Calculated properties

[HISS] LiRu2Si (Fm-3m): lowest optical phonon frequency at Γ (imaginary shown as negative) = 160.3 cm⁻¹